Calculated properties

AsNbSe5 [P21/m], atomically thin sheet, 1 monolayer by HSE06+D3(BJ) (remark: doubtful: it includes the strain energy of another functional's geometry) → ΔEf -0.33 eV/atom
C5Ta6 [C2/m] by r²SCAN → ΔEf -0.76 eV/atom
Mo2Se3Te3Ti [Cm] by SCAN+rVV10 (remark: doubtful: it includes the strain energy of another functional's geometry) → ΔEf -0.57 eV/atom
PtV8 [I4/mmm] by r²SCAN → ΔEf -0.23 eV/atom